At the r2SCAN+rVV10 level, the band of the in-plane vibration of H bonded to three Ru (the higher in wavenumber of 2 such; one mode per cell) at the reacting site after the step RuCp2 → C10H9Ru* + H* (RuCp2 dissociates at a C-H bond of a ring) on (2×2)-O/Ru(0001), 0.25 ML in hcp hollow sites (cell covering 1.0 square nanometres) (remark: not checked against measurements; the product may have lower forms) shows an IR intensity per cell from the dynamic dipole normal to the surface of 0.1 km/mol.

At the HSE06-D3(BJ) on r2SCAN+rVV10 geometries level, a bilayer of α-In2Se3-type In2S3 (fourfold side down) on α-In2Se3-type In2S3 (fourfold side up) in AcBbA BcCaB stacking (at -4% biaxial strain, sites lettered from the bottom, anions in capitals) (remark: not checked against measurements; a layer's own planes slip at some shifts, so it may keep its form only by symmetry) shows an electrostatic potential jump from the vacuum below to the vacuum above of 3.4 mV.

According to r2SCAN meta-GGA, an In atom (bonded to 4 O; 3.02 Å from the defect) at interstitial H (charge +1; as a hydroxyl; nearest metals Zn at 2.6 Å, In at 2.7 Å, In at 3.0 Å, In at 3.0 Å and In at 3.0 Å) in amorphous In-Ga-Zn-O (In:Ga:Zn = 2:1:1) (remark: such values missed their lab check, which had only other elements; a learned potential made the glass; includes a lasting rearrangement of the glass) has an indium-115 quadrupolar coupling C_Q of 246 MHz and an EFG asymmetry parameter η of 0.30.

According to HSE06 hybrid DFT, Se on O's site in Pb2ZrTiO6 in R3m (on the 9b site with 1 Ti + 1 Zr neighbours at a mean 2.05 Å) has a r<sub>min</sub>(Se–O), charge state q = +6 of 1.72 Å, a Se off-site displacement, q = +6 of 2.09 Å, a r<sub>min</sub>(Se–Ti), charge state q = 0 of 2.39 Å and a Se off-site displacement, q = 0 of 0.26 Å.

According to r2SCAN+rVV10, the removal of one surface atom as Si(g) on Si<sub>0.5</sub>Ge<sub>0.5</sub>(100) p(2×2) buckled-dimer surface with 13.1 O atoms nm⁻² adsorbed on the initially clean surface (simulation cell with a 1.23 nm² cross-section parallel to the surface) (remark: not checked against measurements; a rebuilt layer, which a real surface needn't reach; an upper bound; one random arrangement of the alloy) has an E<sub>removal</sub> (easiest site found, any ligands from the surface) of 6.82 eV.

At the r2SCAN+rVV10//rev-vdW-DF2 level, the reaction Cu(hfac)(vtms)(g) + 1/2 SiH4(g) → Cu(s) + 1/2 SiH3OC(CF3)(CHC(CF3)(O))(g) + 1/2 Hhfac(g) + vtms(g) (Hhfac: hexafluoroacetylacetone (enol), hfac: hexafluoroacetylacetonate, vtms: vinyltrimethylsilane, SiC5H12) (remark: this method missed its lab check, putting depositions too far uphill) shows a ΔE<sub>rxn</sub> (electronic) of -0.12 eV, a reaction free energy at 200 °C with each gas at 1 bar of -0.65 eV, a reaction free energy at 300 °C with each gas at 1 bar of -0.76 eV and a reaction free energy at 400 °C with each gas at 1 bar of -0.87 eV.

At the r2SCAN-D4//ωB97X-D3(BJ) level, the gas-phase reaction HfCpCl3 + Si(NH2)(OSiH3)3 → Hf(NHSi(OSiH3)3)CpCl2 + HCl (second reactant: a molecular model of an amino group on oxide; surface modeled: silicon oxynitride) (remark: not checked against measurements; the new group bends back onto the metal, which a surface may not allow) shows a ΔH of reaction at 298 K of 55.1 kJ mol⁻¹.

At the rev-vdW-DF2 level, cleavage of Si<sub>3</sub>H<sub>8</sub>* into SiH<sub>3</sub>SiHSiH<sub>3</sub>* + H* on a tetragonal WSi<sub>2</sub>(112) slab terminated by Si and pre-covered by 4.0 N(CH<sub>3</sub>)<sub>2</sub> per nm² (1.24 nm² of surface per periodic cell) (remark: not checked against measurements) shows an energy of reaction with all species adsorbed separately of -0.30 eV.

According to DFT (PBEsol), Pca2₁ Hf<sub>0.75</sub>Zr<sub>0.25</sub>O<sub>2</sub> with 6.25% Ge on the cation sites (σ = 0, Hf<sub>23</sub>Zr<sub>7</sub>Ge<sub>2</sub>O<sub>64</sub> SQS (one configuration), homogeneous P reversal through Pbcm, O anions traversing the metal planes) (remark: the same calculation in r2SCAN+rVV10 missed its lab check; real films switch at far lower fields) has an intrinsic switching field from the maximum slope of the energy path, forward of 18.1 MV/cm and an intrinsic coercive field from max. dE/dP along the path, backward switching of 18.1 MV/cm.

At the B3LYP-D4/C-PCM level, the second transition-state structure of OH⁻-induced Si-C bond rupture in aqueous Si(OH)<sub>3</sub>-CH<sub>3</sub> (low-k OSG cluster) (no further explicit waters, etchant at 1 mol/L, associative path; at this point: Si-C breaks and H transfer) shows a Si–C_LG distance (LG: leaving group) of 2.787 Å and a magnitude of the imaginary frequency ν‡ of 341 cm-1.

According to LAK on r2SCAN geometries, a Zn atom (bonded to 4 O; 3.70 Å from the defect) at an O vacancy holding one H (charge -1; as H on metal; the missing O was bonded to 1 In, 1 Ga and 2 Zn; nearest metals Zn at 1.6 Å, Ga at 1.7 Å, Zn at 2.0 Å, In at 2.6 Å and Zn at 3.2 Å) in amorphous In-Ga-Zn oxide (In:Ga:Zn = 4:2:3) (remark: such values missed their lab check; a learned potential made the glass; it may ionize in a larger cell; metals trap two of the electrons, and in HSE06 such forms are almost never as stable as charge +1) has a ⁶⁷Zn quadrupolar coupling constant C_Q of 24.1 MHz.

According to PBE0-D3(BJ)//ωB97X-D3(BJ), the reactant complex of the gas-phase protolysis Hf(NH2)2I2 + NH3 → Hf(NH2)3I + HI (singlet) (remark: not checked against measurements) has a H − H(separated reactants) at 298 K of -81.8 kJ mol⁻¹.

According to r2SCAN+rVV10 on rev-vdW-DF2 geometries, one lead atom on an unsupported 1H-NbS<sub>2</sub> monolayer with a pair of sulfur vacancies stacked directly above one another in the two faces (remark: this method missed its lab check; noisy, as this method makes the sheet falsely magnetic) has a saddle-point energy for passing through, measured from the free-atom limit of -1.42 eV and a ΔE<sub>TS</sub> for passing through the sheet (ref. adatom on pristine sheet) of 2.28 eV.

At the RPBE level, a lone Y ad-atom on Ni(100) (remark: the same calculation in r2SCAN+rVV10 missed its lab check on barriers) shows an adatom migration barrier for hopping in the most favorable direction of 0.260 eV.

At the HSE06 hybrid DFT level, the (N<sub>P</sub> + V<sub>Ga</sub>) complex in GaP (ground-state structure at each charge state q) (remark: not checked against measurements) shows a variation in defect formation energy with Fermi level at the top of the valence band, charge state -2, isotropic volume change of -1.5% of -206 meV, a variation in defect formation energy with Fermi level at the top of the valence band, charge state -2, isotropic volume change of +1.5% of 177 meV, a formation energy shift for q = -2 at E<sub>F</sub> = E<sub>V</sub> under +2% in-plane biaxial strain on (001), energetically preferred orientation of -79 meV, a formation energy at -1% strain under [110] uniaxial stress relative to the unstrained crystal, charge state -2, energetically most favourable orientation, Fermi level at the valence band maximum of -259 meV and a formation energy at +1% strain under [110] uniaxial stress relative to the unstrained crystal, charge state -2, energetically most favourable orientation, Fermi level at the valence band maximum of -42 meV.

At the rev-vdW-DF2 on r2SCAN+rVV10 geometries level, the reaction Hf-O + NH3 → Hf-NH2 + H-O of one molecule with one Hf-O bond in Hf<sub>2</sub>Si<sub>2</sub>O<sub>5</sub>N<sub>2</sub> with an amorphous structure (bond with the minimum transition-state energy among those sampled) (remark: barely checked against measurements; a learned potential made the glass; probably about 0.2 eV too low, to judge by coupled cluster on molecules; the search is unsure in glasses with a metal; includes the molecule's move from another atom, where it may react more easily) shows a reaction barrier measured from the molecule's most stable state beside the bond of 0.30 eV.

According to r2SCAN+rVV10, the reaction P-O + CH3OH → P-OCH3 + H-O of one molecule with one P-O bond in phosphosilicate glass with one P to eight Si (modelled as Si32P4O74) (at one 1.59 Å bond picked for a low transition state, with the attacked P bonded to 4 O, and the leaving O to 1 P and 1 Si at an angle of 136° to the bond) (remark: this method missed its lab check on reaction energies; the glass is a bond-switching model) has a ΔG of reaction at 25 °C, 1 bar per gas of -0.23 eV, a ΔG of reaction at 400 °C, 1 bar per gas of 0.45 eV and a ΔG of reaction at 900 °C, 1 bar per gas of 1.30 eV.

According to r2SCAN+rVV10, Ru<sub>i</sub> in 2H-MoTe<sub>2</sub> (remark: this charge state isn't settled) has a r<sub>min</sub>(Ru–Mo), charge state q = 0 of 2.61 Å.

According to r2SCAN on HSE06 geometries, the (Ga<sub>Ge</sub> + V<sub>O</sub>) complex in rutile GeO<sub>2</sub> in No. 136 (charge 0, spin 1/2, about Cs symmetry, nucleus: Ga with 5 O at 1.86 to 1.95 Å, part of the defect, 2.95 Å from the atom with the most spin) (remark: this charge is never the stable one; the isotropic part lacks core polarization; in a test radical the isotropic part was over 25% off the all-electron value) has an isotropic hyperfine parameter a(⁶⁹Ga) of 169 MHz and a b(⁶⁹Ga) (axial hf term, A∥ = a + 2b) of 9.51 MHz.

At the optB88-vdW//rev-vdW-DF2 level, CH<sub>3</sub>CH(CH<sub>3</sub>)O on Co(0001) (remark: the same calculation in rev-vdW-DF2 missed its lab check) shows a formation energy referenced to gas-phase CH<sub>4</sub>, H<sub>2</sub>O and H<sub>2</sub> of 0.97 eV.

At the r2SCAN+rVV10 level, wurtzite ZnO with Be on 8.33% of the cation sites ((0001) film at 0% biaxial strain, one quasi-random Zn44Be4O48 cell, uniform polarization reversal through the layered hexagonal structure) shows an average displacement of the anions with respect to the cations of 1.235 Å and a path-averaged effective charge of an anion of -1.99 e.

At the rev-vdW-DF2 level, POF<sub>3</sub> on Rh(100) (remark: this method missed its lab check) shows an adsorption energy E<sub>ads</sub> (negative = bound) of -0.82 eV and a formation energy with H<sub>2</sub>O(g), PH<sub>3</sub>(g), HF(g) and H<sub>2</sub>(g) as reference species of -2.57 eV.

According to optB88-vdW//rev-vdW-DF2, the decomposition of SiHCl<sub>3</sub>* into SiCl<sub>3</sub>* and H* over Si-terminated C54 TiSi<sub>2</sub>(111) with CH<sub>3</sub> preadsorbed at 8.8 × 10¹⁴ cm⁻² (1.36 nm² of surface per periodic cell) (remark: the same calculation in rev-vdW-DF2 missed its lab check on clean surfaces' barriers; the surface itself rearranges; the barrier may be too high, as the path starts above the reactants' lowest state; the layer rearranges into a higher form than its reference, and a lower one may exist; may include a further rebuilding of the surface; a lower path, on which other bonds change too, may exist; the barrier may be too low, as DFT didn't follow the whole path) has an energy barrier for the surface reaction from the adsorbed initial state of 1.65 eV.

At the r2SCAN on HSE06 geometries level, the (Sb<sub>Si</sub> + Te<sub>Si</sub>) complex in Si (charge 0, spin 1/2, about C3v symmetry, nucleus: Si with 4 Si at 2.35 to 2.36 Å, 3.87 Å from the atom with the most spin, mean of 3 alike) (remark: the cell is far too small for this state) shows a spin density integrated over the atom's Voronoi cell of 0.011 electrons.

At the B3LYP-D4/C-PCM level, the first transition state in the aqueous cleavage of the Ge-Ge bond of Ge(OH)2-Ge on an edge of a ten-atom cage cut from germanium and capped with H, as on a (100) face (a cluster model of germanium) by F⁻ (3 further explicit waters, etchant at 1 mol/L, associative path; at this point: Ge-F forms) shows a d(Ge–Ge) for the bond to the leaving group of 2.499 Å, a magnitude of the imaginary frequency ν‡ of 96 cm-1, a Ge···F distance for the bond being formed of 2.258 Å and an angle between the forming bond and the leaving-group bond of 170 deg.

According to G0W0@ωB97X-D3(BJ)//ωB97X-D3(BJ), gaseous ReO2Me (name: methyldioxorhenium) (remark: not checked against measurements) has a binding energy of occupied level 7, counted from the highest, with levels of like energy grouped of 14.5 eV, a binding energy of occupied level 8, counted from the highest, with levels of like energy grouped of 15.1 eV, a binding energy of occupied level 9, counted from the highest, with levels of like energy grouped of 15.9 eV, a binding energy of occupied level 10, counted from the highest, with levels of like energy grouped of 23.5 eV, a binding energy of occupied level 11, counted from the highest, with levels of like energy grouped of 28.5 eV and a binding energy of occupied level 12, counted from the highest, with levels of like energy grouped of 29.3 eV.

According to ωB97M-V/C-PCM//B3LYP-D4, the acid hydrolysis of the Si-O bond in the silicon oxynitride cluster model Si(OH)<sub>3</sub>-OSi(NH<sub>2</sub>)<sub>3</sub> by aqueous H<sub>3</sub>O⁺ (3 additional explicit water molecules, 1 M etchant, associative mechanism) (remark: this method missed its lab check) has a ΔG‡ at 25 °C (maximum rise in G from the reactants or any prior minimum) of 104.1 kJ mol⁻¹ and a log10(k<sub>Eyring</sub>/s⁻¹) per bond at 25 °C with 1 mol/L etchant of -5.4.

According to r2SCAN meta-GGA, vacancy-mediated Nb diffusion in cubic IrAl in No. 221 (substitutional on the Al site, paired with V_Al) has a Bader atomic charge of niobium in the transition-state configuration of 1.57 e, a magnetic moment of Nb at the transition state of 0 Bohr magnetons, a relaxation volume at the saddle point of 7.9 Å³ and a minimum Nb-Ir distance at the transition state of 2.30 Å.

According to RPBE, interfacial Mg in the Ir(111)/bcc-Ta(110) coincidence-lattice supercell (solute coverage 1 atom per 0.77 nm², 6:5 coincidence cell, 19.5° rotation, Ta strained 0.8% and -1.3%) (remark: not checked against measurements; an idealized interface, with no sites tried inside the Ta) has a segregation energy at the most stable site, relative to a substitutional site in bulk Ir (negative = favorable segregation) of -0.12 eV.

At the PBE0-D3(BJ)/SMD//B3LYP-D4 level, Ge–Ge bond breaking in GeH(GeH<sub>3</sub>)<sub>2</sub>–GeH<sub>3</sub> by hydrolysis under acid (H<sub>3</sub>O⁺) in aqueous medium, a molecular model of germanium (3 extra explicit H2O, [etchant] = 1 M, dissociative mechanism) (remark: this method missed its lab check; no saddle was found, so a constrained structure stands in for it) shows a ΔG‡(TS2) with respect to the separated reactants for Ge–O bond formation at 25 °C of 149.6 kJ mol⁻¹.

According to RPBE ΔSCF on r2SCAN+rVV10 geometries, a C atom (in C4H9S; bonded to 2 H and 2 C; one of 2 alike) of reacted BuSH (split into C4H9S (on Si) and H (on Si)) on NiSi(010) (clean surface, Pnma indexing, b = shortest axis) (areal coverage of 0.89 per square nanometer) (remark: not checked against measurements; the thin slab distorts; the surface is metastable, as it has a lower form; other products may be lower; the hole is probably overscreened in this small cell) has a core-level C 1s binding-energy shift (relative to C bonded to 2 H and 2 C in gaseous BuSH, the higher in binding energy of 2 such, after adding the adsorbate-free surface's work function) of -1.04 eV.

According to HSE06 on r2SCAN+rVV10 geometries, (La, V) co-doped monoclinic ZrO<sub>2</sub> (P21/c) with 3.12% La and 3.12% V on the cation sites (fully relaxed Zr<sub>30</sub>LaVO<sub>64</sub> supercell, one special quasi-random structure) (remark: not checked against measurements) has a calculated electronic band gap (counting any defect levels) of 3.22 eV.